According to ωB97M-V//ωB97X-D3(BJ), the gas-phase dissociation WOF4(OMe2)⁺ (in loosely held pieces) → WF4(OMe2) + O⁺ (remark: not checked against measurements) has a 0 K dissociation energy of 10.56 eV.
At the ωB97M-V//ωB97X-D3(BJ) level, the gas-phase dissociation SnMeF3⁻ → SnF3 + CH3⁻ (remark: not checked against measurements) shows a 0 K dissociation energy of 4.34 eV.
At the ωB97M-V//ωB97X-D3(BJ) level, the dissociation of gaseous NFBr2⁺ into NFBr and Br⁺ (remark: not checked against measurements) shows a 0 K dissociation energy of 3.05 eV.
At the ωB97M-V//ωB97X-D3(BJ) level, I atom loss from gas-phase SiHBrI2⁻ to give SiHBrI⁻ (remark: not checked against measurements) shows a 0 K dissociation energy of 1.58 eV.
At the ωB97M-V//ωB97X-D3(BJ) level, the OH⁻ + CrO fragmentation channel of gas-phase CrO(OH)⁻ (remark: not checked against measurements) shows a 0 K dissociation energy of 4.01 eV.
At the ωB97M-V//ωB97X-D3(BJ) level, the gas-phase dissociation AlH(SiMe3)⁺ → AlH + SiMe3⁺ (remark: not checked against measurements) shows a 0 K dissociation energy of 1.56 eV.
According to ωB97M-V//ωB97X-D3(BJ), the gas-phase dissociation CH2BrI⁻ (in loosely held pieces) → CH2Br⁻ + I (remark: not checked against measurements) has a 0 K dissociation energy of 2.30 eV.
At the ωB97M-V//ωB97X-D3(BJ) level, the gas-phase dissociation Ru(C4H6)(CO)⁺ → Ru(CO)⁺ + 1,3-C4H6 (ligand: butadiene) (remark: not checked against measurements; unsure, as CCSD(T) disagrees) shows a 0 K dissociation energy of 2.96 eV.
According to ωB97M-V//ωB97X-D3(BJ), the gas-phase dissociation Si(nPr)F2⁺ → SiF2 + nPr⁺ (rearranged) (remark: not checked against measurements) has a 0 K dissociation energy of 1.54 eV.
According to ωB97M-V//ωB97X-D3(BJ), the reaction PH2(NCO)⁺(g) → PH(NCO)⁺(g) + H(g) (remark: not checked against measurements) has a 0 K dissociation energy of 2.36 eV.
According to ωB97M-V//ωB97X-D3(BJ), the gas-phase dissociation TeCl(SMe)⁻ → Te(SMe) + Cl⁻ (remark: not checked against measurements) has a 0 K dissociation energy of 0.83 eV.
According to ωB97M-V//ωB97X-D3(BJ), the reaction RuI2(CO)⁺(g) → RuI(CO)⁺(g) + I(g) (remark: not checked against measurements; includes a large, rough spin-orbit shift; a ground state's spin is unsure) has a 0 K dissociation energy of 1.68 eV.
At the ωB97M-V//ωB97X-D3(BJ) level, the gas-phase dissociation BH2Br⁻ → BH2⁻ + Br (remark: not checked against measurements; a ground state's spin is unsure) shows a 0 K dissociation energy of 4.49 eV.
At the ωB97M-V//ωB97X-D3(BJ) level, the gas-phase dissociation Sn(OMe)4⁻ → Sn(OMe)3 + OCH3⁻ (remark: not checked against measurements) shows a 0 K dissociation energy of 2.74 eV.
At the ωB97M-V//ωB97X-D3(BJ) level, the fragmentation of gas-phase CoCl2(OH2)⁺ to H2O⁺ and neutral CoCl2 (remark: not checked against measurements) shows a 0 K dissociation energy of 3.57 eV.
At the ωB97M-V//ωB97X-D3(BJ) level, the OAc⁻ + Pt(OAc) fragmentation channel of gas-phase Pt(OAc)2⁻ (remark: not checked against measurements) shows a 0 K dissociation energy of 2.96 eV.
According to ωB97M-V//ωB97X-D3(BJ), the gas-phase dissociation AlH(NMe3)⁻ (in loosely held pieces) → Al(NMe3) + H⁻ (remark: not checked against measurements; more diffuse functions might bind the anion more; the ion is at best metastable; a dipole-bound anion wouldn't show in this basis) has a 0 K dissociation energy of 1.98 eV.
According to ωB97M-V//ωB97X-D3(BJ), the gas-phase dissociation ZrOF⁺ → ZrF⁺ + O (remark: not checked against measurements) has a 0 K dissociation energy of 7.19 eV.
According to ωB97M-V//ωB97X-D3(BJ), the gas-phase dissociation SF4⁻ → SF3 + F⁻ (remark: not checked against measurements) has a 0 K dissociation energy of 2.22 eV.
At the ωB97M-V//ωB97X-D3(BJ) level, the dissociation of gaseous TiOI⁺ into TiO and I⁺ (remark: not checked against measurements; includes a large, rough spin-orbit shift; unsure, as CCSD(T) disagrees) shows a 0 K dissociation energy of 5.48 eV.
According to ωB97M-V//ωB97X-D3(BJ), the gas-phase dissociation Ga(allyl)Me⁺ → GaMe⁺ + allyl (remark: not checked against measurements) has a 0 K dissociation energy of 2.66 eV.
At the ωB97M-V//ωB97X-D3(BJ) level, the dissociation of gaseous CrOCl2⁺ into CrOCl and Cl⁺ (remark: not checked against measurements) shows a 0 K dissociation energy of 5.82 eV.
At the ωB97M-V//ωB97X-D3(BJ) level, the gas-phase dissociation Al(Me-amd)⁻ → Al⁻ + Me-amd (Me-amd: N,N'-dimethylacetamidinato) (remark: not checked against measurements; the ion is at best metastable; a dipole-bound anion wouldn't show in this basis) shows a 0 K dissociation energy of 3.63 eV.
According to ωB97M-V//ωB97X-D3(BJ), the fragmentation of gas-phase AlH3(OH2)⁺ to H2O⁺ and neutral AlH3 (remark: not checked against measurements) has a 0 K dissociation energy of 4.19 eV.
According to ωB97M-V//ωB97X-D3(BJ), the gas-phase dissociation IrCl(PF3)2⁺ → Ir(PF3)2 + Cl⁺ (remark: not checked against measurements) has a 0 K dissociation energy of 8.53 eV.
According to ωB97M-V//ωB97X-D3(BJ), the gas-phase dissociation InMe2(nBu)⁺ → InMe2⁺ + nBu (remark: not checked against measurements) has a 0 K dissociation energy of 0.90 eV.
At the ωB97M-V//ωB97X-D3(BJ) level, the unimolecular decomposition IrCl3Br⁻ → Cl⁻ + IrCl2Br in vacuum (remark: not checked against measurements) shows a 0 K dissociation energy of 3.26 eV.
At the ωB97M-V//ωB97X-D3(BJ) level, the gas-phase dissociation Sc(OMe)3⁻ → Sc(OMe)2⁻ + OCH3 (remark: not checked against measurements) shows a 0 K dissociation energy of 4.35 eV.
According to ωB97M-V//ωB97X-D3(BJ), the reaction GaH2Cl⁺(g) → GaH2⁺(g) + Cl(g) (remark: not checked against measurements) has a 0 K dissociation energy of 0.84 eV.
At the ωB97M-V//ωB97X-D3(BJ) level, the gas-phase dissociation Ir(NH2)⁻ → Ir⁻ + NH2 (remark: not checked against measurements) shows a 0 K dissociation energy of 2.60 eV.
According to ωB97M-V//ωB97X-D3(BJ), the gas-phase dissociation Al(O2CH)3⁻ (rearranged) → Al(O2CH)2 + O2CH⁻ (remark: not checked against measurements; the ion is at best metastable) has a 0 K dissociation energy of 2.53 eV.
According to ωB97M-V//ωB97X-D3(BJ), the gas-phase dissociation PdMe⁺ → Pd + CH3⁺ (remark: not checked against measurements) has a 0 K dissociation energy of 3.56 eV.